Relaxed structures from a DFT study of these cases:
- tetrakis(dimethylamido)hafnium adsorbed on a full inhibitor layer of butanethiol (bound by BuSH → C4H9S* + ½ H2; 5.0 per nm²) on Mo(110), with half a layer of O in threefold hollows (2×1)
- the reaction [C4H9S]* + Hf(NMe2)4 → NMe2* + [C4H9S]Hf(NMe2)3 (Hf(NMe2)4 = tetrakis(dimethylamido)hafnium) at a full inhibitor layer of butanethiol (bound by BuSH → C4H9S* + ½ H2; 5.0 per nm²) on Mo(110), with half a layer of O in threefold hollows (2×1)
- the reaction Hf(NMe2)4 → C8H23HfN4* + H* (by C-H scission, on the surface's metal atoms; Hf(NMe2)4 = tetrakis(dimethylamido)hafnium) at a full inhibitor layer of butanethiol (bound by BuSH → C4H9S* + ½ H2; 5.0 per nm²) on Mo(110), with half a layer of O in threefold hollows (2×1)
- the reaction Hf(NMe2)4 → HfC6H18N3* + C2H6N* (Hf(NMe2)4 = tetrakis(dimethylamido)hafnium) at a full inhibitor layer of butanethiol (bound by BuSH → C4H9S* + ½ H2; 5.0 per nm²) on Mo(110), with half a layer of O in threefold hollows (2×1)
- tetrakis(dimethylamido)hafnium adsorbed on a full inhibitor layer of butanethiol (bound by BuSH → C4H9S* + ½ H2; 5.0 per nm²), less one molecule per cell, on Mo(110), with half a layer of O in threefold hollows (2×1)
- the reaction Hf(NMe2)4 → C8H23HfN4* + H* (by C-H scission, on the surface's metal atoms; Hf(NMe2)4 = tetrakis(dimethylamido)hafnium) at a full inhibitor layer of butanethiol (bound by BuSH → C4H9S* + ½ H2; 5.0 per nm²), less one molecule per cell, on Mo(110), with half a layer of O in threefold hollows (2×1)
- the reaction Hf(NMe2)4 → HfC6H18N3* + C2H6N* (Hf(NMe2)4 = tetrakis(dimethylamido)hafnium) at a full inhibitor layer of butanethiol (bound by BuSH → C4H9S* + ½ H2; 5.0 per nm²), less one molecule per cell, on Mo(110), with half a layer of O in threefold hollows (2×1)
- the reaction [C4H9S]* + Hf(NMe2)4 → NMe2* + [C4H9S]Hf(NMe2)3 (Hf(NMe2)4 = tetrakis(dimethylamido)hafnium) at a full inhibitor layer of butanethiol (bound by BuSH → C4H9S* + ½ H2; 5.0 per nm²), less one molecule per cell, on Mo(110), with half a layer of O in threefold hollows (2×1)

They can include metastable forms and reference structures, such as a clean host or a free molecule. Learned potentials proposed many of the starting structures, and made any amorphous part.

A slab (C44H105HfMo104N4O13S9), relaxed in r2SCAN+rVV10 with the first 52 atoms held:
280
Lattice="13.7045 0 0 -5.4097 13.2607 0 0 0 32.5" pbc="T T F"
Mo 2.164 0.51 6
Mo 9.016 0.51 6
Mo -0.361 1.53 6
Mo 6.492 1.53 6
Mo 3.967 2.55 6
Mo 10.819 2.55 6
Mo 1.443 3.57 6
Mo 8.295 3.57 6
Mo -1.082 4.59 6
Mo 5.77 4.59 6
Mo 3.246 5.61 6
Mo 10.098 5.61 6
Mo 0.721 6.63 6
Mo 7.573 6.63 6
Mo -1.803 7.65 6
Mo 5.049 7.65 6
Mo 2.525 8.671 6
Mo 9.377 8.671 6
Mo 0 9.691 6
Mo 6.852 9.691 6
Mo -2.525 10.711 6
Mo 4.328 10.711 6
Mo 1.803 11.731 6
Mo 8.655 11.731 6
Mo -0.721 12.751 6
Mo 6.131 12.751 6
Mo 0 0 8.223
Mo 6.852 0 8.223
Mo 4.328 1.02 8.223
Mo 11.18 1.02 8.223
Mo 1.803 2.04 8.223
Mo 8.655 2.04 8.223
Mo -0.721 3.06 8.223
Mo 6.131 3.06 8.223
Mo 3.606 4.08 8.223
Mo 10.459 4.08 8.223
Mo 1.082 5.1 8.223
Mo 7.934 5.1 8.223
Mo -1.443 6.12 8.223
Mo 5.41 6.12 8.223
Mo 2.885 7.14 8.223
Mo 9.737 7.14 8.223
Mo 0.361 8.161 8.223
Mo 7.213 8.161 8.223
Mo -2.164 9.181 8.223
Mo 4.688 9.181 8.223
Mo 2.164 10.201 8.223
Mo 9.016 10.201 8.223
Mo -0.361 11.221 8.223
Mo 6.492 11.221 8.223
Mo -2.885 12.241 8.223
Mo 3.967 12.241 8.223
Mo 2.19 0.493 10.437
Mo -0.33 1.533 10.428
Mo 10.87 2.602 10.439
Mo 1.461 3.558 10.422
Mo 8.313 3.582 10.421
Mo 5.75 4.549 10.434
Mo -1.055 4.64 10.435
Mo 3.274 5.577 10.38
Mo 0.719 6.687 10.395
Mo 5.048 7.605 10.38
Mo -1.796 7.675 10.444
Mo 8.655 11.685 10.409
Mo -0.725 12.745 10.444
Mo 9.052 0.549 10.451
Mo 6.504 1.515 10.463
Mo 3.963 2.53 10.484
Mo 10.135 5.645 10.473
Mo 7.567 6.605 10.461
Mo 9.359 8.668 10.457
Mo 0.045 9.718 10.483
Mo 6.853 9.678 10.458
Mo -2.525 10.705 10.457
Mo 4.33 10.706 10.462
Mo 1.848 11.727 10.455
Mo 6.166 12.758 10.508
Mo 2.551 8.632 10.551
Mo 11.434 1.245 12.638
Mo 1.729 1.886 12.634
Mo -0.549 3.433 12.582
Mo 7.9 5.085 12.605
Mo 9.805 7.092 12.635
Mo 4.802 8.925 12.586
Mo -5.225 13.007 12.585
Mo 6.869 0.081 12.663
Mo 8.798 2.122 12.661
Mo 6.246 3.062 12.685
Mo 3.568 3.876 12.701
Mo 10.534 4.157 12.741
Mo 1.742 5.807 12.653
Mo 7.243 8.081 12.704
Mo 0.407 8.377 12.662
Mo -2.202 9.199 12.69
Mo -0.233 11.262 12.658
Mo -2.819 12.168 12.718
Mo 4.037 12.504 12.652
Mo 4.303 0.931 12.77
Mo 5.158 6.094 12.791
Mo -1.155 6.253 12.839
Mo 8.922 10.119 12.791
Mo 2.387 10.35 12.812
Mo 6.35 11.143 12.772
O 1.44 3.9 13.287
O 6.899 6.371 13.749
O 5.959 1.45 13.848
O -0.646 9.681 13.807
O 5.657 12.919 13.755
O 8.438 0.527 13.852
O 3.25 2.257 13.899
O -1.519 4.589 13.914
O 9.398 5.485 13.852
O -3.165 10.583 13.888
O 7.986 11.588 13.922
Mo 2.758 7.35 14.14
O 4.683 7.588 14.129
S -0.338 1.488 14.194
O 1.705 8.916 14.161
S 4.363 10.595 14.281
S -2.393 7.508 14.432
S 5.129 4.317 14.482
S 10.107 2.654 14.616
S 1.238 11.641 14.593
S 8.406 8.711 14.749
S -1.65 12.829 14.777
S 0.582 6.367 14.872
H 8.14 3.788 15.326
H 1.459 4.187 15.339
H 3.124 6.361 15.514
H 2.204 1.201 15.638
H 6.904 10.436 15.567
H 11.811 0.482 15.653
H -0.24 4.344 15.762
H -0.538 10.601 15.829
H -3.804 12.79 15.803
C 2.47 0.183 15.938
C 12.795 0.905 15.86
C 8.847 3.159 15.869
C 0.739 4.813 15.862
H 3.515 3.33 15.961
H 8.309 5.999 15.951
C 7.409 9.583 16.02
H 13.47 0.093 16.135
C 4.472 3.827 16.129
H 1.008 9.814 16.127
H 3.012 10.02 16.135
C 4.065 10.297 16.08
C 0.511 10.785 16.056
H 8.34 2.236 16.158
C -2.677 7.055 16.174
H -2.114 6.128 16.304
H 9.962 6.85 16.251
H 4.675 9.432 16.348
H 5.442 1.93 16.387
H 6.67 8.866 16.393
H 12.167 2.842 16.523
H 10.292 4.524 16.618
H 6.801 5.424 16.573
H 3.773 12.359 16.615
H 6.483 3.301 16.65
H 4.31 4.768 16.664
H 4.568 7.168 16.702
H 9.182 10.594 16.657
C 5.474 2.931 16.831
H 5.422 11.799 16.81
C 12.746 1.996 16.904
C 7.776 5.805 16.882
H -2.697 9.079 16.904
C 4.377 11.506 16.946
C 9.488 3.906 17.027
H 0.048 2.36 17.12
H 2.333 7.644 17.133
H -1.163 8.259 17.124
C 8.364 10.024 17.115
H 0.135 12.574 17.144
C -2.248 8.117 17.17
C 1.123 4.997 17.319
C 0.673 11.636 17.296
C 2.975 0.139 17.374
H 3.956 0.62 17.428
H 2.055 5.562 17.398
H 7.614 6.77 17.371
H 1.72 11.909 17.452
H 8.823 9.138 17.567
H 9.953 3.197 17.718
H 1.357 3.996 17.711
H -2.282 12.356 17.676
C 8.529 4.829 17.791
H -0.152 6.636 17.847
C 4.698 7.005 17.77
H 7.381 11.812 17.761
H 11.043 1.235 17.95
H -0.904 5.062 17.974
H 1.961 1.89 18.076
H 5.6 6.516 18.118
C 2.57 7.981 18.148
H 2.73 9.058 18.116
H 1.026 0.422 18.249
C 12.091 1.463 18.173
C 0.025 5.608 18.174
C 7.709 10.866 18.2
C 5.237 2.885 18.334
H -0.925 10.636 18.298
H 12.552 0.507 18.443
C 2.035 0.833 18.354
H 7.818 4.238 18.379
C 4.104 11.194 18.421
H 4.199 2.595 18.53
H 9.129 5.383 18.522
C 0.116 10.899 18.507
H 3.049 10.926 18.533
H 6.145 0.936 18.572
C -2.687 7.686 18.573
H 9.921 7.687 18.612
H 0.64 9.941 18.615
H 6.8 10.37 18.56
H 5.347 3.898 18.746
H -2.391 6.645 18.735
N 3.765 7.312 18.652
H 4.675 10.302 18.712
H 1.723 7.782 18.802
H 7.229 2.269 18.936
C 6.195 1.925 19.029
H -4.09 11.504 18.983
H 11.749 3.38 19.139
H 3.866 13.242 19.087
C 12.192 2.406 19.36
C 8.659 11.132 19.359
C 4.41 12.338 19.375
H 5.474 12.578 19.381
H 7.396 8.445 19.516
H -0.464 2.573 19.624
H -2.436 9.59 19.592
C 0.307 5.577 19.669
C -2.136 8.545 19.702
H -1.042 8.517 19.715
H -0.377 12.606 19.742
C 2.483 0.722 19.807
C 0.195 11.68 19.809
H 3.476 1.153 19.948
H 1.188 6.172 19.928
H 8.866 10.216 19.919
H 0.491 4.555 20.012
H 6.896 6.812 19.96
H 5.973 1.813 20.093
H 1.228 11.949 20.051
H 8.266 11.872 20.061
H -2.875 12.94 20.129
H 11.686 1.999 20.239
H -0.534 5.972 20.244
C 7.071 7.821 20.358
H 4.118 12.086 20.398
H 1.794 1.243 20.477
H 3.91 3.462 20.629
H -0.209 11.104 20.646
Hf 4.263 7.176 20.748
H -2.492 8.196 20.674
H 3.073 9.632 20.659
H 2.743 4.77 20.799
H 1.356 9.311 20.911
H 6.36 10.4 20.874
N 5.877 8.344 21.006
H 7.909 7.738 21.066
H 6.326 3.928 21.188
C 3.64 4.326 21.247
N 4.72 5.297 21.316
C 2.345 9.235 21.382
C 6.087 9.638 21.616
N 2.663 7.863 21.74
C 5.938 4.719 21.843
H 6.711 5.482 21.952
H 5.179 9.969 22.124
H 3.365 3.955 22.245
H 0.694 7.321 22.266
H 2.359 9.903 22.254
H 6.894 9.6 22.36
C 1.715 7.296 22.671
H 5.768 4.273 22.833
H 1.969 6.256 22.887
H 1.708 7.848 23.621

A slab (C44H105HfMo104N4O13S9), relaxed in r2SCAN+rVV10 with the first 52 atoms held:
280
Lattice="13.7045 0 0 -5.4097 13.2607 0 0 0 32.5" pbc="T T F"
Mo 2.164 0.51 6
Mo 9.016 0.51 6
Mo -0.361 1.53 6
Mo 6.492 1.53 6
Mo 3.967 2.55 6
Mo 10.819 2.55 6
Mo 1.443 3.57 6
Mo 8.295 3.57 6
Mo -1.082 4.59 6
Mo 5.77 4.59 6
Mo 3.246 5.61 6
Mo 10.098 5.61 6
Mo 0.721 6.63 6
Mo 7.573 6.63 6
Mo -1.803 7.65 6
Mo 5.049 7.65 6
Mo 2.525 8.671 6
Mo 9.377 8.671 6
Mo 0 9.691 6
Mo 6.852 9.691 6
Mo -2.525 10.711 6
Mo 4.328 10.711 6
Mo 1.803 11.731 6
Mo 8.655 11.731 6
Mo -0.721 12.751 6
Mo 6.131 12.751 6
Mo 0 0 8.223
Mo 6.852 0 8.223
Mo 4.328 1.02 8.223
Mo 11.18 1.02 8.223
Mo 1.803 2.04 8.223
Mo 8.655 2.04 8.223
Mo -0.721 3.06 8.223
Mo 6.131 3.06 8.223
Mo 3.606 4.08 8.223
Mo 10.459 4.08 8.223
Mo 1.082 5.1 8.223
Mo 7.934 5.1 8.223
Mo -1.443 6.12 8.223
Mo 5.41 6.12 8.223
Mo 2.885 7.14 8.223
Mo 9.737 7.14 8.223
Mo 0.361 8.161 8.223
Mo 7.213 8.161 8.223
Mo -2.164 9.181 8.223
Mo 4.688 9.181 8.223
Mo 2.164 10.201 8.223
Mo 9.016 10.201 8.223
Mo -0.361 11.221 8.223
Mo 6.492 11.221 8.223
Mo -2.885 12.241 8.223
Mo 3.967 12.241 8.223
Mo 2.197 0.509 10.415
Mo -0.349 1.544 10.408
Mo 10.825 2.558 10.448
Mo 1.47 3.562 10.447
Mo 8.317 3.566 10.426
Mo 5.782 4.572 10.412
Mo 3.277 5.615 10.429
Mo 0.722 6.622 10.437
Mo -1.802 7.636 10.441
Mo 5.085 7.641 10.427
Mo 9.368 8.669 10.439
Mo 6.884 9.696 10.429
Mo 4.338 10.707 10.45
Mo 8.681 11.735 10.426
Mo -0.724 12.743 10.449
Mo 9.033 0.52 10.452
Mo 6.507 1.508 10.474
Mo 3.994 2.555 10.462
Mo -1.062 4.598 10.488
Mo 10.133 5.621 10.473
Mo 7.578 6.611 10.46
Mo 2.561 8.672 10.482
Mo 0.031 9.687 10.479
Mo -2.53 10.706 10.47
Mo 1.824 11.716 10.455
Mo 6.157 12.764 10.494
Mo 0.184 0.062 12.629
Mo 1.794 2.096 12.606
Mo 3.77 4.073 12.646
Mo 7.901 5.111 12.619
Mo 9.813 7.108 12.632
Mo 2.914 7.269 12.629
Mo 0.391 8.236 12.608
Mo 4.917 9.205 12.643
Mo 6.53 11.283 12.645
Mo 6.849 0.009 12.673
Mo 11.33 1.085 12.69
Mo 8.746 2.045 12.689
Mo 6.28 3.062 12.68
Mo -0.702 3.169 12.67
Mo 10.439 4.082 12.746
Mo 1.27 5.19 12.693
Mo 5.413 6.149 12.677
Mo 7.303 8.196 12.738
Mo -2.201 9.159 12.654
Mo 8.971 10.192 12.737
Mo -0.277 11.221 12.673
Mo -2.821 12.265 12.705
Mo 3.992 12.275 12.71
Mo 4.289 1.03 12.757
Mo 2.276 10.268 12.849
Mo -1.269 6.171 12.871
H 2.8 5.421 13.674
O 5.979 1.435 13.84
O 3.307 2.473 13.836
O 0.952 3.502 13.781
O 9.403 5.488 13.841
O 7.027 6.52 13.822
O 4.5 7.565 13.839
O -0.624 9.543 13.764
O -3.085 10.617 13.817
O 8.113 11.707 13.838
O 5.627 12.717 13.801
O 8.42 0.408 13.851
O -1.655 4.474 13.903
O 1.934 8.528 13.885
S 13.01 1.363 14.524
S -2.478 7.473 14.532
S 4.038 10.546 14.454
S 5.277 4.408 14.569
S 9.933 2.663 14.709
S 0.407 6.267 14.727
S 1.072 11.455 14.684
S 8.42 8.892 14.774
S -1.674 12.92 14.76
H -4.024 12.92 15.39
H 8.208 4.132 15.51
H 3.234 3.748 15.7
H 0.308 4.069 15.709
H -0.782 10.384 15.781
H 7.081 10.619 15.832
C 2.301 0.002 15.873
H 11.227 0.529 15.869
H 7.867 2.43 15.904
C 8.637 3.207 15.9
H 6.284 9.023 15.86
C 12.294 0.629 16.048
H 2.235 1.084 16.024
C 4.249 3.953 16.043
H 10.838 5.667 16.013
H 0.7 9.442 15.955
C 7.229 9.549 16.012
C 0.275 10.448 16.036
C 0.045 5.064 16.072
C 10.613 6.731 16.096
H 9.53 6.861 16.083
H 7.324 12.893 16.14
H 4.82 1.884 16.196
H -1.026 5.075 16.273
C 3.79 10.544 16.278
H 2.899 9.945 16.471
H 2.791 12.435 16.478
H 4.527 12.548 16.454
H 4.258 4.861 16.65
H 4.66 10.017 16.675
C 4.831 2.786 16.817
C 3.7 11.952 16.844
H -2.764 11.421 16.882
H 12.144 2.516 17.036
H 1.918 5.483 17.024
H 5.88 2.989 17.053
H -1.334 7.411 17.124
C 12.582 1.53 17.231
H 10.082 4.133 17.176
H 6.827 5.021 17.176
C -2.869 12.479 17.153
H -0.045 1.688 17.33
C 9.271 3.403 17.267
C 0.856 5.458 17.293
C -2.42 7.408 17.275
H -2.723 8.462 17.299
H 7.967 8.154 17.444
C 7.824 9.239 17.378
H 8.828 9.677 17.44
C 0.473 11.074 17.399
H 0.153 12.122 17.364
H 4.562 7.883 17.469
H 9.74 2.467 17.586
H 8.282 5.909 17.576
H 0.598 6.477 17.61
H -1.917 12.782 17.601
H 1.526 11.081 17.675
H -4.926 12.301 17.72
H 3.701 6.379 17.783
H 3.056 2.183 17.881
C 7.574 5.174 17.959
H 2.141 8.424 18.024
C 4.056 2.565 18.116
H 0.983 3.498 18.157
C 4.33 7.145 18.243
C -3.984 12.625 18.177
C 8.292 3.883 18.338
H -1.37 10.354 18.253
H 1.295 0.421 18.436
H 10.947 0.741 18.363
H 5.948 9.444 18.437
C 3.738 11.939 18.376
C 12.006 0.957 18.521
H 7.561 3.093 18.546
C 0.65 4.497 18.457
H -0.023 9.268 18.456
C -0.301 10.327 18.48
H 5.015 0.677 18.577
H 8.877 0.823 18.61
H 3.9 3.531 18.611
H 11.213 5.678 18.555
C -2.749 6.743 18.609
H 5.258 6.687 18.582
C 7.006 9.691 18.584
H -0.42 4.408 18.67
H 7.051 10.783 18.681
H 3.256 11.025 18.747
H 4.78 11.876 18.709
H 7.068 13.252 18.737
H 7.075 5.618 18.825
H 9.875 6.787 18.784
H 1.988 13.152 18.763
C 2.502 8.4 19.048
C 3.055 13.15 18.997
C 4.764 1.617 19.074
H -3.578 10.764 19.213
H 8.851 4.033 19.269
H 5.702 2.048 19.435
N 3.621 7.756 19.365
C -3.724 11.823 19.444
H 11.652 2.835 19.541
H 2.455 5.065 19.5
H -0.935 7.33 19.644
C 12.16 1.883 19.719
C 1.39 4.933 19.711
C -2.019 7.387 19.78
H 7.377 7.933 19.783
H 1.908 8.858 19.83
H 4.145 1.382 19.945
H -0.492 2.103 19.917
H -2.281 8.445 19.869
C 7.51 9.017 19.855
C -0.053 10.901 19.87
H -0.389 11.939 19.93
H 8.577 9.203 20
H -2.821 12.174 19.951
H 1.019 5.892 20.082
H 1.014 10.899 20.114
H -4.556 11.899 20.149
H 3.163 13.163 20.085
H 5.973 4.435 20.266
H 4.694 10.358 20.431
H 1.298 4.199 20.515
H 11.732 1.44 20.622
H -0.58 10.334 20.642
H 4.306 4.79 20.725
H -2.266 6.899 20.725
H 6.985 9.359 20.749
C 5.344 4.796 21.09
H 7.81 5.879 21.27
Hf 4.197 7.428 21.394
N 5.729 6.127 21.533
C 4.716 10.504 21.511
H 5.649 11.033 21.758
H 3.883 11.173 21.778
H 5.4 4.059 21.904
C 7.082 6.173 22.04
H 0.589 7.242 22.184
H 1.708 8.616 22.19
N 4.618 9.235 22.2
H 7.329 7.184 22.366
N 2.63 6.74 22.478
C 1.505 7.641 22.647
H 1.514 4.975 22.799
H 7.215 5.491 22.891
H 3.264 4.813 23.018
C 2.417 5.486 23.163
C 4.635 9.396 23.642
H 1.288 7.822 23.71
H 5.579 9.843 23.983
H 3.818 10.047 23.988
H 4.525 8.43 24.142
H 2.29 5.638 24.245

A slab (C36H81Mo104O13S9), relaxed in r2SCAN+rVV10 with the first 52 atoms held:
243
Lattice="13.7045 0 0 -5.4097 13.2607 0 0 0 27.5" pbc="T T F"
Mo 2.164 0.51 6
Mo 9.016 0.51 6
Mo -0.361 1.53 6
Mo 6.492 1.53 6
Mo 3.967 2.55 6
Mo 10.819 2.55 6
Mo 1.443 3.57 6
Mo 8.295 3.57 6
Mo -1.082 4.59 6
Mo 5.77 4.59 6
Mo 3.246 5.61 6
Mo 10.098 5.61 6
Mo 0.721 6.63 6
Mo 7.573 6.63 6
Mo -1.803 7.65 6
Mo 5.049 7.65 6
Mo 2.525 8.671 6
Mo 9.377 8.671 6
Mo 0 9.691 6
Mo 6.852 9.691 6
Mo -2.525 10.711 6
Mo 4.328 10.711 6
Mo 1.803 11.731 6
Mo 8.655 11.731 6
Mo -0.721 12.751 6
Mo 6.131 12.751 6
Mo 0 0 8.223
Mo 6.852 0 8.223
Mo 4.328 1.02 8.223
Mo 11.18 1.02 8.223
Mo 1.803 2.04 8.223
Mo 8.655 2.04 8.223
Mo -0.721 3.06 8.223
Mo 6.131 3.06 8.223
Mo 3.606 4.08 8.223
Mo 10.459 4.08 8.223
Mo 1.082 5.1 8.223
Mo 7.934 5.1 8.223
Mo -1.443 6.12 8.223
Mo 5.41 6.12 8.223
Mo 2.885 7.14 8.223
Mo 9.737 7.14 8.223
Mo 0.361 8.161 8.223
Mo 7.213 8.161 8.223
Mo -2.164 9.181 8.223
Mo 4.688 9.181 8.223
Mo 2.164 10.201 8.223
Mo 9.016 10.201 8.223
Mo -0.361 11.221 8.223
Mo 6.492 11.221 8.223
Mo -2.885 12.241 8.223
Mo 3.967 12.241 8.223
Mo 2.194 0.502 10.411
Mo -0.352 1.54 10.41
Mo 1.469 3.553 10.438
Mo 8.317 3.57 10.424
Mo 5.777 4.573 10.417
Mo 3.277 5.613 10.419
Mo 0.729 6.625 10.427
Mo -1.8 7.636 10.44
Mo 5.077 7.639 10.423
Mo 9.368 8.667 10.44
Mo 6.881 9.695 10.428
Mo 4.337 10.708 10.446
Mo 8.678 11.732 10.426
Mo 9.032 0.524 10.457
Mo 6.506 1.515 10.475
Mo 3.992 2.555 10.466
Mo 10.828 2.562 10.455
Mo -1.059 4.597 10.484
Mo 10.137 5.624 10.477
Mo 7.576 6.613 10.465
Mo 2.564 8.668 10.485
Mo 0.031 9.688 10.48
Mo -2.528 10.704 10.47
Mo 1.823 11.721 10.455
Mo -0.723 12.742 10.45
Mo 6.154 12.761 10.498
Mo 0.18 0.047 12.623
Mo 1.789 2.079 12.606
Mo 3.71 4.099 12.639
Mo 7.891 5.111 12.623
Mo 9.823 7.106 12.641
Mo 2.89 7.217 12.645
Mo 0.395 8.238 12.602
Mo 4.909 9.188 12.639
Mo 6.846 0.017 12.676
Mo 4.29 1.014 12.742
Mo 11.333 1.089 12.697
Mo 8.74 2.052 12.689
Mo 6.269 3.077 12.677
Mo -0.7 3.179 12.676
Mo 1.279 5.173 12.663
Mo 5.38 6.142 12.694
Mo 7.293 8.183 12.731
Mo -2.2 9.154 12.656
Mo 8.97 10.191 12.734
Mo -0.271 11.227 12.68
Mo 6.517 11.277 12.653
Mo -2.818 12.256 12.7
Mo 3.989 12.29 12.71
Mo 10.442 4.087 12.755
Mo 2.281 10.298 12.83
Mo -1.255 6.163 12.851
O 5.969 1.446 13.831
O 3.312 2.481 13.81
O 0.983 3.508 13.78
O 9.4 5.491 13.839
O 7.013 6.514 13.821
O 4.481 7.567 13.842
O 1.951 8.551 13.846
O -0.618 9.54 13.761
O -3.084 10.611 13.816
O 8.104 11.695 13.839
O 5.624 12.722 13.805
O 8.421 0.418 13.851
O -1.64 4.482 13.911
S 13.011 1.366 14.513
S 5.207 4.448 14.545
S -2.449 7.441 14.542
S 4.051 10.527 14.458
S 9.927 2.673 14.715
S 0.528 6.272 14.704
S 1.088 11.465 14.686
S 8.446 8.859 14.753
S -1.671 12.909 14.754
H -4.03 12.82 15.353
H 8.162 4.109 15.48
H 3.113 3.987 15.678
H 7.83 2.398 15.839
H 0.504 4.128 15.811
H 6.298 8.896 15.814
H -0.776 10.399 15.774
H 7.035 10.521 15.81
H 11.243 0.534 15.889
C 8.59 3.185 15.873
H 0.702 9.452 15.945
C -3.13 13.178 15.856
H 2.184 0.994 16.026
C 4.14 4.107 16.024
H 10.915 5.618 16.02
C 7.22 9.456 15.984
C 0.281 10.459 16.028
C 12.311 0.655 16.058
H 4.588 2.009 16.123
C 0.182 5.129 16.105
H 9.538 6.734 16.051
C 10.626 6.669 16.09
H 7.359 12.928 16.164
H -0.896 5.097 16.261
C 3.771 10.376 16.274
H 2.812 9.877 16.411
H 3.044 12.375 16.525
H 4.223 5.014 16.632
H 4.561 9.71 16.623
H 4.78 12.23 16.631
C 4.637 2.887 16.774
H -2.785 11.325 16.852
C 3.846 11.749 16.929
H 12.143 2.558 17.013
H 5.691 3.025 17.028
H 6.815 4.95 17.056
H 1.997 5.681 17.118
C -2.888 12.382 17.127
C 12.597 1.582 17.222
H -1.386 7.415 17.182
H -0.03 1.759 17.313
C 9.158 3.367 17.272
H 9.905 4.167 17.255
C 0.923 5.647 17.328
C -2.477 7.389 17.281
H -2.807 8.434 17.268
H 7.986 8.091 17.441
C 7.792 9.168 17.365
C 0.484 11.08 17.389
H 0.095 12.104 17.382
H 0.626 6.683 17.534
H 8.765 9.662 17.466
H 9.685 2.454 17.566
H 1.542 11.155 17.625
H -1.937 12.682 17.576
H -4.942 12.189 17.716
H 2.836 2.285 17.793
C 7.314 4.974 18.028
H 7.989 5.832 18.017
C 3.835 2.653 18.054
C -3.999 12.532 18.155
C 8.084 3.688 18.311
H 5.864 9.227 18.325
H -1.275 10.188 18.254
H 1.274 0.331 18.396
H 10.987 0.767 18.374
H 7.391 2.842 18.372
H 0.983 3.763 18.36
H 0.179 9.236 18.45
H 4.829 0.771 18.475
C 12.038 1.025 18.527
C 6.88 9.592 18.51
C -0.206 10.263 18.477
H 6.813 10.687 18.532
C 3.761 11.687 18.464
H 3.679 3.608 18.57
C 0.67 4.792 18.564
H 11.136 5.686 18.596
C 10.851 6.745 18.611
H 9.02 0.579 18.742
H 9.762 6.766 18.731
H 12.543 0.085 18.772
H -0.408 4.748 18.759
H 6.552 5.156 18.79
H 3.2 10.797 18.774
H 2.064 13.011 18.752
H 4.765 11.558 18.879
C 4.527 1.679 19.001
C 3.106 12.927 19.066
H -3.555 10.694 19.215
H 8.561 3.76 19.295
H 5.431 2.123 19.423
C -3.709 11.755 19.431
H 11.63 2.931 19.471
H 2.475 5.355 19.626
C 12.162 2 19.689
H -1.107 7.412 19.707
H 3.878 1.388 19.831
C 1.396 5.319 19.794
C -2.196 7.437 19.797
H -0.498 2.257 19.878
H 7.351 7.971 19.863
H -2.494 8.488 19.85
C 7.363 9.064 19.855
C -0.003 10.853 19.866
H -0.359 11.886 19.907
H -2.801 12.123 19.915
H 1.07 6.334 20.036
H 8.385 9.385 20.062
H 1.054 10.862 20.14
H -4.529 11.835 20.148
H 3.129 12.904 20.158
H 11.745 1.583 20.608
H -0.542 10.284 20.627
H 1.214 4.693 20.67
H -2.467 6.963 20.741
H 6.731 9.411 20.675
